[DD-r²SCAN] theta-aluminum(III) oxide, hafnium-for-aluminum substitution paired with an oxygen-site vacancy, most favourable atomic arrangement for each defect charge (remark: not checked against measurements): relaxation volume (charge -1, Fermi level at the valence band top) = 8.3 Å³, relaxation volume (charge -1, Fermi level at the conduction band bottom) = 1.0 Å³, slope of the formation energy with tensile biaxial strain in the (001) plane (charge -1, Fermi level at the valence band top) = -260 meV/%, slope of the formation energy with tensile strain under uniaxial stress along [100] (charge -1, Fermi level at the valence band top) = 5 meV/%
[CCSD(T)//ωB97X-D3(BJ)] gaseous TeCl(OtBu), name: (tert-butoxo)chlorotellurium (remark: not checked against measurements): vertical ionization energy = 8.23 eV, adiabatic ionization energy = 8.10 eV, vertical electron affinity = 0.30 eV, adiabatic electron affinity = 1.89 eV, anion vertical detachment energy = 3.26 eV
[HSE] 4H-SiC (P63mc), Be on Si's site next to P on Si's site, 4H polytype, charge 0, spin 1/2, on the hexagonal site of Si and the quasi-cubic site of Si, about C1 symmetry, nucleus: Si with 4 C at 1.86 to 1.90 Å, 1.86 Å from the atom with the most spin, the 3rd highest in isotropic coupling's size of 3 such (remark: the isotropic part lacks core polarization): isotropic ²⁹Si hyperfine coupling a = 25.3 MHz, axial ²⁹Si hyperfine coupling b (A∥ = a + 2b) = 0.50 MHz
[r²SCAN] Nb in the symmetric tilt Σ3(112)/[1-10] GB of fcc Rh, Rh substitutional site, 1.4 Å off the boundary plane, 1 solute/0.71 nm² (remark: this method missed its lab check): segregation energy from a substitutional site in bulk Rh (negative if bound) = 0.10 eV
[RPBE on r²SCAN geometries] Al3 Ni2 (P-3m1), Ir solute, element-rich limits at μi = μi(pure element) or where a vacancy formation energy reaches zero, other compounds neglected (remark: the same calculation in r2SCAN missed its lab check; this route is in doubt): equilibrium activation energy of diffusion by Al vacancies, from its most stable site (Ni-rich) = 3.43 eV, equilibrium activation energy of diffusion by Al vacancies, from its most stable site (Al-rich) = 6.90 eV
[HSE06 ΔSCF on r²SCAN geometries] a-InGaZnO (In:Ga:Zn = 1:1:2), Zn atom (neighbours O at 1.94, 1.96, 2.06 and 2.14 Å; nearest metal Zn at 2.86 Å), quenched structure 7, no defects (remark: not checked against measurements; a learned potential made the glass): core-level Zn 2p binding-energy shift (relative to its element's mean in the defect-free film) = 0.24 eV
[r²SCAN with HSE06 band edges] normal spinel magnesium aluminium oxide, antimony-for-aluminum substitution (remark: a charge may not be stable): lowest stable charge = -4 e
[r²SCAN+rVV10] hydroxylated (0001) surface of hexagonal La2O3 with 10.0 OH groups per square nanometer, band of the O-H stretch of OH bonded to three La (2 modes per cell) at the reacting site before the step O-H* + SiMe3(NMe2) → O-SiMe3* + HNMe2, 1.2 nm² surface cell (remark: not checked against measurements; one of several forms of this termination): infrared intensity (per cell, field normal to the surface) = 12 km/mol
[harmonic transition-state theory on RPBE//rev-vdW-DF2] decomposition of surface-bound Si2Cl6 to surface-bound SiCl2SiCl3 and Cl on Si-terminated NiSi2(111) bearing an Cl precoverage of 7.8 per nm², supercell area of 1.15 nm² (remark: the surface itself rearranges; the layer rearranges into a higher form than its reference, and a lower one may exist; the saddle is mainly another motion than the bond's breaking; may be too fast, as any rise to the separated fragments isn't counted): log10 of the reaction probability per collision from the gas (300 °C, if the layer doesn't block it) = -46.5
[r²SCAN+rVV10//rev-vdW-DF2] NH2NH* on NH-precovered Ru(10-15), 8.9 NH nm⁻², supercell area of 1.35 nm² (remark: the same calculation in rev-vdW-DF2 missed its lab check on clean surfaces): formation energy (against NH3(g) and H2(g)) = 1.19 eV, change in adsorption energy from the clean surface (positive if weaker) = 1.25 eV
[harmonic transition-state theory on RPBE//rev-vdW-DF2] dissociation of adsorbed Si3H8 into adsorbed SiH3SiHSiH3 and adsorbed H on the Si-terminated (011) surface of MnP-type RhSi (b < a < c setting) precovered with 8.8 Cl per nm², supercell area of 1.58 nm² (remark: an adsorbed state may be short-lived; the barrier may be far too high, as the path may not begin at the reactant's lowest pose; the layer rearranges into a higher form than its reference, and a lower one may exist; the barrier may be too low, as DFT didn't follow the whole path): log10 of the backward rate constant in s⁻¹ (300 °C, per site at unit coverages) = -3.7
[HSE] an O vacancy holding one H in amorphous In-Al-Zn oxide (In:Al:Zn = 3:1:2), mean over sites (remark: a learned potential made the glass; not checked against measurements; leaves out levels buried in the valence band, so may be too shallow; some of its traps are shallow in r2SCAN, and may ionise in a larger cell): filled Kohn-Sham defect level relative to the conduction band minimum (charge -1) = -0.77 eV
[rev-vdW-DF2] one adsorbed F atom on the bare (100) surface of ZrN (remark: the same calculation in r2SCAN+rVV10 missed its lab check on barriers; the program warned about an electronic state): hopping diffusion barrier in the easiest direction = 0.556 eV
[DD-PBE0] water molecule added to amorphous indium–gallium oxide (In:Ga = 1:5), either intact or as two hydroxyl groups, relative to water vapour, EF at the CBM (remark: a learned potential made the glass; not checked against measurements, and a related check on crystals missed; without dispersion): standard deviation over sites beside voids of the formation energy (charge 0, as two hydroxyls) = 0.29 eV, standard deviation over sites beside voids of the formation energy (charge 0, as a whole molecule) = 0.22 eV
[ωB97M-V//ωB97X-D3(BJ)] intermediate of the gas-phase ligand exchange Ir(EtCp)(CO)2 + AlCl3 → IrCl(CO)2 + Al(EtCp)Cl2, singlet state, old and new bonds both present (remark: not checked against measurements): enthalpy at 298 K relative to the separated reactants = -18.1 kJ/mol
[RPBE//rev-vdW-DF2] reaction Hf(CH3O)(MeCp)2(CH3)* → Hf(CH3O)(MeCp)(CH3)* + (MeCp)* on Si-terminated HfSi(210) (axes b < c < a) (remark: DFT didn't follow the whole path): energy of the transition state relative to the gas-phase reactant = 1.30 eV
[r²SCAN+rVV10] rock salt-type AlN:Li,Hf (8.33% Li, 16.7% Hf, relative to all cations), fully relaxed, single Al36Hf8Li4N48 SQS: effective coordination number of Al = 5.6, mean bond length of Al = 2.040 Å, effective coordination number of Li = 5.7, mean bond length of Li = 2.162 Å, effective coordination number of Hf = 5.8, mean bond length of Hf = 2.131 Å
[BEEF-vdW on rev-vdW-DF2 geometries] (111) face of bare iridium, ordered monolayer of the alcohol C10H5F17O (R-OH → RO* + ½ H2, R = 1H,1H,2H,2H-perfluorodecyl), surface density 2.62 molecules per nm², 1 in each cell (remark: not checked against measurements): work function of the uncoated surface = 5.72 eV
[collision-limit rate theory on ωB97M-V//ωB97X-D3(BJ)] the gas-phase ligand exchange Hf(N(CH3)2)4 + AlH(CH3)2 → HfH(N(CH3)2)3 + Al(N(CH3)2)(CH3)2 (remark: not checked against measurements; no saddle was found, and the real rate may be far lower; the pair may be trapped as a complex): log10 of an upper bound on the rate constant in cm³ molecule⁻¹ s⁻¹ (100 °C, high-pressure limit) = -9.9, log10 of an upper bound on the rate constant in cm³ molecule⁻¹ s⁻¹ (200 °C, high-pressure limit) = -9.9, log10 of an upper bound on the rate constant in cm³ molecule⁻¹ s⁻¹ (300 °C, high-pressure limit) = -9.8, log10 of an upper bound on the rate constant in cm³ molecule⁻¹ s⁻¹ (400 °C, high-pressure limit) = -9.8
[r²SCAN] ditantalum carbide (P-3m1), vacancy-assisted platinum migration, replacing tantalum, with a tantalum-site vacancy as its partner (remark: this method missed its lab check): activation energy of diffusion at a fixed vacancy concentration = 2.07 eV
[r²SCAN with semicore states] amorphous In-Zn oxide (In:Zn = 1:2), O atom (bonded to 2 In and 1 Zn at 1.98 to 2.08 Å), defect-free, quenched sample 6 (remark: such values missed their lab check; a learned potential made the glass): quadrupole coupling C_Q of ¹⁷O = -4.04 MHz
[HSE] Al7 B1 N8 (Cm), silver-for-boron substitution, atomically ordered alloy: distance from the Ag atom to its nearest neighbour, N (charge +1) = 2.14 Å, displacement of the Ag atom from the lattice site (charge +1) = 0.11 Å, distance from the Ag atom to its nearest neighbour, N (charge 0) = 2.16 Å, displacement of the Ag atom from the lattice site (charge 0) = 0.20 Å, distance from the Ag atom to its nearest neighbour, N (charge -1) = 2.16 Å, displacement of the Ag atom from the lattice site (charge -1) = 0.14 Å
[transition-state theory on PBEsol with r²SCAN+rVV10's prefactor] a single Au adatom on Cu(110) under 1.5% of biaxial tension (remark: not checked against measurements; the prefactor is assumed, and may be tenfold off): rate per path of exchange with a surface atom (25 °C) = 190000 s⁻¹, rate per path of exchange with a surface atom (100 °C) = 4.6e+06 s⁻¹, rate per path of exchange with a surface atom (250 °C) = 1.7e+08 s⁻¹, rate per path of exchange with a surface atom (400 °C) = 1.3e+09 s⁻¹
[r²SCAN on r²SCAN+rVV10 geometries] fully NH-covered TiN(111), with NH on the N sites that continue the bulk lattice, C atom (in C8H24N4Ta; bonded to 3 H and N; one of 8 alike) of the adsorbed product of the step N-H* + Ta(NMe2)5 → N-Ta(NMe2)4* + HNMe2, 1.08 nm⁻² coverage (remark: an idealized termination; the product may have lower forms): Bader charge of C (ground state) = 0.34 e, range of the initial-state C 1s shifts over the like atoms (highest less lowest) = 0.36 eV
[LAK on r²SCAN geometries] amorphous In2O3, O atom (bonded to 4 In at 2.00 to 2.53 Å), quenched structure 6, no defects (remark: such values missed their lab check; a learned potential made the glass): quadrupole coupling C_Q of ¹⁷O = 3.49 MHz
[r²SCAN+rVV10] ordered Ga0.5Al0.5Sb (P-4m2), nickel-for-aluminum substitution, atomically ordered alloy: Bader charge of the Ni atom (defect charge 0) = 0.04 e, Bader charge of the Ni atom (defect charge -1) = 0.02 e, Bader charge of the Ni atom (defect charge -2) = -0.11 e
[HSE06-D3(BJ)//r²SCAN+rVV10] hydroxylated m-HfO2(-111) (2.3 terminal OH nm⁻², 2.3 bridging OH nm⁻²), reaction O-H* + Ta(NMe2)5 → O-Ta(NMe2)4* + HNMe2 (first ligand exchange), 1.31 nm² supercell (remark: r2SCAN+rVV10 missed its lab check on barriers; a barrierless path may exist; the path ends above the lowest product, and the step's own rise may be far lower): overall barrier (largest rise from any state to a later one, desorption included) = 0.81 eV
[HSE06 + transition-state theory with a kT/h prefactor] vacant O site near the interface of orthorhombic-phase Hf0.5Zr0.5O2(100) on amorphous SiO2, 5.9 Å into the orthorhombic Hf0.5Zr0.5O2 from interface 1, total charge +2, reaction: H in the O vacancy + H on a nearby anion → the vacancy + H2 (remark: one path at one site in one model; the reactants have a lower arrangement; not checked against measurements): log10 of the zero-point-corrected forward rate per second (at 125 °C) = 1.9, log10 of the zero-point-corrected forward rate per second (at 400 °C) = 6.6
[HISS] germanium-I, substitutional phosphorus atom paired with a substitutional phosphorus atom, total magnetic moment 0 μB for q = +2 and 1 μB for q = +1 (remark: the pair isn't bound at some charges; from an extrapolated curve; such values missed their lab check): relaxation energy (charge +1, from the geometry of charge +2) = 0.45 eV, Huang Rhys factor (charge +1, from the geometry of charge +2) = 26
[HSE] 4H-SiC slab with SiO2-covered polar surfaces, added N atom (bonded to 3 Si at 1.77 to 2.02 Å; 0.3 Å into the amorphous SiO2 from the interface at the Si face (0001) of 4H-SiC) at a C dangling bond (backed by three Si, a C adatom over a second-layer C) with N in place of the C (charge 0; 0.3 Å into the amorphous SiO2 from the interface at the Si face (0001) of 4H-SiC) in a stack (remark: one small model of the interface; atoms move off their sites): intrinsic-atomic-orbital (IAO) charge of N (ground state) = -1.04 e
[HSE06 on r²SCAN geometries] amorphous In-Zn mixed oxide with a molar In-to-Zn ratio of 2:1, In atom (bonded to 6 O; 3.63 Å from the defect) at an O vacancy holding one H (charge +1; as H on metal; the missing O was bonded to 2 In and 1 Zn; nearest metals Zn at 1.8 Å, In at 2.1 Å, In at 2.6 Å, In at 3.7 Å and Zn at 3.8 Å) (remark: such values missed their lab check, which had only other elements; a learned potential made the glass; includes a lasting rearrangement of the glass): quadrupole coupling C_Q of ¹¹⁵In = -231 MHz
[HSE06 on r²SCAN geometries] amorphous In-Ga-Zn oxide (In:Ga:Zn = 2:3:1), O atom (bonded to 1 In and 2 Ga; 2.84 Å from the defect) at interstitial H (charge -1; as a hydroxyl; nearest metals Ga at 2.3 Å, Ga at 2.4 Å, In at 2.7 Å, In at 2.8 Å and In at 3.0 Å) (remark: such values missed their lab check; a learned potential made the glass; metals trap two of the electrons, and in HSE06 such forms are almost never as stable as charge +1; includes a lasting rearrangement of the glass): quadrupole coupling C_Q of ¹⁷O = 5.35 MHz